First-principles data

Task: estimate the r2SCAN meta-GGA result for F6HHgLi2(100) surface (C2/m, no. 12) (slab thickness = 8.4 Å).
Answer: surface energy 0.28 J m⁻²

Q: What does DFT (PBEsol) give for the point defect Pt_Fe^{0} (site 2 of 2) in Fe2Pt (Pnma, no. 62) (24 atoms per supercell)?
A: The mean radial displacement of the defect's first coordination shell (positive outward) is 0.029 Å and the largest atomic shift in the host crystal is 0.078 Å.

Task: estimate the PET-OMat-S (machine-learned potential) result for the (100) surface of CdZn4Te5 (I-4) (9.7 Å film).
Answer: surface energy 0.45 J m⁻²

Task: estimate the N12 result for Li14Mn2O9 (P-3, no. 147).
Answer: magnetization M 0.40 μB per atom

Task: estimate the HSE06 hybrid DFT result for Au2BaGa2(100) surface (I4/mmm, no. 139) (slab thickness = 4.5 Å).
Answer: calculated band-gap energy 0.00 eV

Q: What does r2SCAN meta-GGA give for Au2Cu2PdZn2(001) surface (C2/m, no. 12) (slab thickness = 18.8 Å)?
A: The E_vac − E_F is 4.58 eV.

Task: estimate the r2SCAN meta-GGA result for the point defect V_Sn^{0} in N4Si2Sn (Cc, no. 9) (28 atoms per supercell).
Answer: mean radial displacement of the defect's first coordination shell (positive outward) -0.086 Å and largest atomic shift in the host crystal 0.318 Å

Q: What does N12 give for Co4NiAg3 (Cmmm) (remark: doubtful: the cell and its end members may not have kept one structure)?
A: The energy relative to the composition-weighted average of Ni5Ag3 and Co5Ag3 in their Cmmm forms is 18.94 meV per atom.

Q: What does r²SCAN+rVV10 give for Cr4TaTi (F-43m, no. 216)?
A: The near-Fermi-level density of states (DOS, window half-width ≈ 0.4 eV) is 0.667 states/eV per atom.

Task: estimate the DFT (PBEsol) result for the point defect V_Ca^{0} in Ca2SnZn (P4/mmm, no. 123) (32-atom cell, chemical potentials of the pure elements).
Answer: energy of formation 1.78 eV

Q: What does r²SCAN+rVV10 give for an ultrathin sheet of S4SnV (Pmn2_1, no. 31) (2-layer-thick film) (remark: doubtful: the cells may differ in a second way, such as a distortion that only some of them made, so their differences needn't come from the stated change)?
A: The ionization potential (IP) is 6.40 eV.

Q: What does DFT (PBEsol) give for ordered BaSn0.5Si0.5S3 (C2, no. 5)?
A: The E_form is -1.23 eV/atom.

Task: estimate the HSE06 hybrid DFT result for the point defect Ga_Ni (next to 7 Al, 1 Cu and 6 Ni) in Al5CuNi6 (C2/m, no. 12) (site fraction 1/12) (remark: doubtful).
Answer: ΔE_sub 1.09 eV

Q: What does DFT (PBEsol) give for As2GaIn2Sb(100) surface (I-4m2, no. 119) (slab thickness = 8.6 Å)?
A: The surface energy is 0.49 J m⁻².

Task: estimate the DFT-LDA result for the point defect Rh_i^{0} in CsRhSe2 (P-3m1, no. 164) (36 atoms per supercell) (remark: doubtful).
Answer: total magnetic moment per cell 0.002 μB and maximum local spin moment 0.000 μB

Q: What does r2SCAN meta-GGA give for Ag5Cu3(100) surface (C2/m, no. 12) (slab thickness = 9.0 Å)?
A: The avg. NN distance r_NN is 2.607 Å, the extent of the slab's atomic coordinates along the surface normal is 8.912 Å and the shortest interatomic distance is 2.440 Å.

Q: What does SevenNet-0 (machine-learned potential) give for BCo6Si2 (P-62m, no. 189) (remark: doubtful: it relaxed to a cell whose proportions differ from the given one's by over 8%)?
A: The elastic modulus C44 is 126.2 GPa, the ν (Hill average) is 0.341, the isotropic aggregate V_P is 6.738 km s⁻¹, the transverse wave speed c_T in a polycrystalline solid is 3.312 km s⁻¹ and the Debye temperature from elastic constants is 509.9 K.

Q: What does PBEsol+D3 give for the point defect V_Cl^{0} in Cl6Cs2Pb (P-3, no. 147) (27 atoms per supercell) (remark: doubtful: the moment doesn't fit the electron count, so bands are partly filled on this k-mesh)?
A: The total magnetic moment per cell is 0.758 μB and the maximum local spin moment is 0.151 μB.

Q: What does MS-B86bl give for the (010) surface of CaTi2N3 (Immm) (10.3 Å film) (remark: doubtful: it includes the strain energy of another functional's geometry)?
A: The surface energy is 1.11 J m⁻².

Task: estimate the HSE06 hybrid DFT result for the point defect Al_Zn in Cd2S3Zn (P6_3mc, no. 186) (site fraction 1/6).
Answer: calculated widest DOS gap near the Fermi level E_F 1.972 eV and calculated energy separation between the highest filled and lowest empty states 0.000 eV

Task: estimate the DFT-LDA result for the point defect O_i^{0} in Br6CrCs2In (Fm-3m, no. 225) (30-atom cell, chemical potentials of the pure elements) (remark: not the ground state; doubtful: it includes the strain energy of another functional's geometry).
Answer: energy of formation -0.33 eV

Q: What does rSCAN give for a neutral N interstitial in CaPtN (P42/mmc) (24-atom cell, from the pure elements) (remark: doubtful: it includes the strain energy of another functional's geometry)?
A: The energy of formation is 2.02 eV.

Q: What does r²SCAN+SOC give for the point defect Mo_Zr (site 3 of 3) in HfN5Zr5 (P-1, no. 2) (site fraction 1/15)?
A: The near-Fermi-level density of states (DOS, window half-width ≈ 0.4 eV) is 0.370 states/eV per atom.

Task: estimate the SevenNet-l3i5+D3(BJ) (machine-learned potential) result for ordered InGaTe1.5S1.5 (Cm, no. 8).
Answer: K_0 28 GPa

Q: What does r²SCAN+SOC give for RuSiZn2(10-10) surface (P6_3/mmc, no. 194) (slab thickness = 10.3 Å)?
A: The E_vac − E_F is 4.34 eV.

Q: What does DFT-LDA give for AgLaYZn(110) surface (F-43m, no. 216) (slab thickness = 15.5 Å) (remark: doubtful: it includes the strain energy of another functional's geometry)?
A: The surface energy is 1.02 J m⁻².

Task: estimate the HSE12s result for the point defect In_Al in AlCa2Rh3 (R-3m, no. 166) (site fraction 1/4).
Answer: near-Fermi-level density of states (DOS, window half-width ≈ 0.4 eV) 0.390 states/eV per atom

Q: What does PBEsol+DMFT give for In2NTi6 (Fm-3m, no. 225)?
A: The highest long-lived on-site d-electron moment in the paramagnetic (PM) phase is 0.320 μB, the largest instantaneous d-shell magnetic moment is 1.659 μB and the quasiparticle mass enhancement factor m*/m_b is 1.371.

Q: What does DFT (PBEsol) give for AlO3Sc(010) surface (P2_1/m, no. 11) (slab thickness = 8.1 Å)?
A: The calculated band-gap energy is 3.64 eV.

Q: What does HSE06+D3(BJ) give for an ultrathin sheet of BiGeTe3 (P-31m, no. 162) (4-layer-thick film) (remark: doubtful)?
A: The effective mass of electrons is 0.10 m_0.

Q: What does mBEEF give for the point defect Sb_Cu in infinite-layer CuO2Sr (12.5% Sb substitution)?
A: The near-Fermi-level density of states (DOS, window half-width ≈ 0.4 eV) is 0.171 states/eV per atom.

Q: What does HSE06 hybrid DFT give for the point defect V_Pd^{0} in Ag5Pd2 (C2/m, no. 12) (28-atom simulation cell, Ag-rich chemical potentials) (remark: doubtful: it includes the strain energy of another functional's geometry)?
A: The energy of formation is 0.72 eV.